First-principles data

r2SCAN meta-GGA predicts that a (100) slab of BaPtGa3 in No. 107 (thickness t = 11.2 Å) has a mean distance to the nearest neighbour of 2.718 Å, a distance between the film's outermost nuclei of 9.343 Å and a shortest distance between two atoms of 2.511 Å.
DFT (PBEsol) gives a (11-20) slab of Ir2CoAl in No. 156 (thickness t = 4.1 Å) a mean distance to the nearest neighbour of 2.429 Å, a distance between the film's outermost nuclei of 2.869 Å and a shortest distance between two atoms of 2.199 Å.
r2SCAN meta-GGA predicts that a (110) slab of Ti3Cu in No. 123 (thickness t = 4.0 Å) has a mean distance to the nearest neighbour of 2.520 Å, a distance between the film's outermost nuclei of 1.921 Å and a shortest distance between two atoms of 2.472 Å.
HSE06+D3 predicts that an ultrathin sheet of Ga2Te5 (digallium pentatelluride) in No. 12 (1L nanosheet) has a mean distance to the nearest neighbour of 2.657 Å, a height between the outermost atoms of 4.030 Å, a lattice constant a of 4.143 Å and a lattice constant b of 16.21 Å.
DFT (PBEsol) predicts that a (0001) slab of Au8AgZn6 (around 11 Å in thickness, indices relative to the ordered structure's axes, outermost Au exchanged for Pd) has a mean distance to the nearest neighbour of 2.547 Å, a height between the outermost atoms of 8.255 Å and a distance from a replaced site to the nearest atom of the rest of the film of 2.462 Å.
HSE06 hybrid DFT predicts that a (001) slab of orthorhombic calcium zirconium trioxide (thickness t = 8.3 Å) has a mean distance to the nearest neighbour of 2.081 Å, a distance between the film's outermost nuclei of 7.254 Å and a shortest distance between two atoms of 1.925 Å.
DFT (PBEsol) gives a (001) film of AgFeO2 (about 10 Å thick (on the ordered crystal's own axes), with Na for the outermost Ag) a mean distance to the nearest neighbour of 1.945 Å, a height between the outermost atoms of 8.081 Å and a distance from a replaced site to the nearest atom of the rest of the film of 2.240 Å.
DFT (PBEsol) predicts that a (100) film of SrScSn (about 7 Å thick (on the ordered crystal's own axes), with Zr for the outermost Sc) has a mean distance to the nearest neighbour of 3.087 Å, a height between the outermost atoms of 4.940 Å and a distance from a replaced site to the nearest atom of the rest of the film of 2.872 Å.
r2SCAN meta-GGA gives a (010) slab of Pb3S2Se in No. 11 (thickness t = 8.4 Å) a mean distance to the nearest neighbour of 2.755 Å, a distance between the film's outermost nuclei of 6.566 Å and a shortest distance between two atoms of 2.720 Å.
r2SCAN meta-GGA gives a (100) slab of CrB-type scandium monosilicide (thickness t = 7.9 Å) a mean distance to the nearest neighbour of 2.569 Å, a distance between the film's outermost nuclei of 6.071 Å and a shortest distance between two atoms of 2.345 Å.
r2SCAN meta-GGA predicts that the (100) surface of TaTi2Si3 in P2/m (8.4 Å film) has a mean distance to the nearest neighbour of 2.562 Å, a distance between the film's outermost nuclei of 7.360 Å and a shortest distance between two atoms of 2.528 Å.
r2SCAN meta-GGA predicts that a (100) slab of Ni3GeSi2 in No. 11 (thickness t = 11.4 Å) has a mean distance to the nearest neighbour of 2.331 Å, a distance between the film's outermost nuclei of 10.17 Å and a shortest distance between two atoms of 2.250 Å.
DFT (PBEsol) predicts that a (101) film of Ta4PtNi (about 8 Å thick, with Pd for the outermost Ni) has a mean distance to the nearest neighbour of 2.565 Å, a height between the outermost atoms of 6.220 Å and a distance from a replaced site to the nearest atom of the rest of the film of 2.598 Å.
HSE06 hybrid DFT predicts that a (110) slab of CdGeN2 (cadmium germanium nitride) in No. 122 (thickness t = 5.2 Å) has a mean distance to the nearest neighbour of 1.874 Å, a distance between the film's outermost nuclei of 4.054 Å and a shortest distance between two atoms of 1.746 Å.
r2SCAN meta-GGA gives a (001) slab of IrPTe in No. 14 (thickness t = 9.1 Å) a mean distance to the nearest neighbour of 2.378 Å, a distance between the film's outermost nuclei of 7.286 Å and a shortest distance between two atoms of 2.256 Å.
HSE06 hybrid DFT predicts that a (110) slab of m-lanthanum orthoniobate (thickness t = 4.9 Å) has a mean distance to the nearest neighbour of 1.907 Å, a distance between the film's outermost nuclei of 4.553 Å and a shortest distance between two atoms of 1.813 Å.
DFT (PBEsol) gives a (110) slab of SmTl in No. 221 (thickness t = 8.2 Å) a mean distance to the nearest neighbour of 3.335 Å, a distance between the film's outermost nuclei of 5.459 Å and a shortest distance between two atoms of 3.323 Å.
r2SCAN meta-GGA gives a (010) slab of SrPd2Al in No. 59 (thickness t = 13.7 Å) a mean distance to the nearest neighbour of 2.705 Å, a distance between the film's outermost nuclei of 12.87 Å and a shortest distance between two atoms of 2.514 Å.
HSE06 hybrid DFT gives a (11-20) slab of Ca3SeC3 in No. 187 (thickness t = 4.0 Å) a mean distance to the nearest neighbour of 2.006 Å, a distance between the film's outermost nuclei of 2.724 Å and a shortest distance between two atoms of 1.317 Å.
DFT (PBEsol) gives a (010) slab of LaSb2 (lanthanum diantimonide) in No. 14 (thickness t = 3.6 Å) a mean distance to the nearest neighbour of 2.972 Å, a distance between the film's outermost nuclei of 1.867 Å and a shortest distance between two atoms of 2.857 Å.
r2SCAN meta-GGA gives a (10-10) slab of ScS (scandium monosulphide) in No. 194 (thickness t = 6.1 Å) a mean distance to the nearest neighbour of 2.573 Å, a distance between the film's outermost nuclei of 5.152 Å and a shortest distance between two atoms of 2.572 Å.
HSE06 hybrid DFT predicts that a (100) slab of Ga2BN2P in No. 44 (thickness t = 6.4 Å) has a mean distance to the nearest neighbour of 1.720 Å, a distance between the film's outermost nuclei of 5.756 Å and a shortest distance between two atoms of 1.437 Å.
r2SCAN meta-GGA gives a (101) slab of Zr4RuRh in No. 123 (thickness t = 15.6 Å) a mean distance to the nearest neighbour of 2.742 Å, a distance between the film's outermost nuclei of 14.67 Å and a shortest distance between two atoms of 2.510 Å.
DFT (PBEsol) predicts that a (10-10) slab of Co2Pd in No. 189 (thickness t = 7.8 Å) has a mean distance to the nearest neighbour of 2.420 Å, a distance between the film's outermost nuclei of 6.742 Å and a shortest distance between two atoms of 2.292 Å.
DFT (PBEsol) gives a (100) slab of NbFe4B2 (around 8 Å in thickness, indices relative to the ordered structure's axes, outermost Fe exchanged for Ru) a mean distance to the nearest neighbour of 2.059 Å, a height between the outermost atoms of 7.096 Å and a distance from a replaced site to the nearest atom of the rest of the film of 2.066 Å.
r2SCAN meta-GGA gives a (110) slab of Ca2Mg3La in No. 123 (thickness t = 11.0 Å) a mean distance to the nearest neighbour of 3.343 Å, a distance between the film's outermost nuclei of 8.488 Å and a shortest distance between two atoms of 3.312 Å.
r2SCAN meta-GGA predicts that a (100) slab of TiPt7 in No. 139 (thickness t = 7.8 Å) has a mean distance to the nearest neighbour of 2.676 Å, a distance between the film's outermost nuclei of 5.817 Å and a shortest distance between two atoms of 2.607 Å.
r2SCAN meta-GGA predicts that a (11-20) slab of Sc2AsTe in No. 194 (thickness t = 5.9 Å) has a mean distance to the nearest neighbour of 2.682 Å, a distance between the film's outermost nuclei of 4.506 Å and a shortest distance between two atoms of 2.603 Å.
HSE06 hybrid DFT predicts that a (001) slab of Mg2CuAs2O8 in No. 2 (thickness t = 6.2 Å) has a mean distance to the nearest neighbour of 1.739 Å, a distance between the film's outermost nuclei of 4.693 Å and a shortest distance between two atoms of 1.653 Å.
r2SCAN meta-GGA predicts that the (110) surface of CaPtZn3 in Cmcm (15.4 Å film) has a mean distance to the nearest neighbour of 2.596 Å, a distance between the film's outermost nuclei of 13.42 Å and a shortest distance between two atoms of 2.444 Å.
r2SCAN meta-GGA predicts that a (001) slab of Zr2TiRh3 in No. 71 (thickness t = 14.6 Å) has a mean distance to the nearest neighbour of 2.646 Å, a distance between the film's outermost nuclei of 12.23 Å and a shortest distance between two atoms of 2.566 Å.
r2SCAN meta-GGA gives a (110) slab of TiPtO4 in No. 109 (thickness t = 13.8 Å) a mean distance to the nearest neighbour of 1.900 Å, a distance between the film's outermost nuclei of 13.36 Å and a shortest distance between two atoms of 1.792 Å.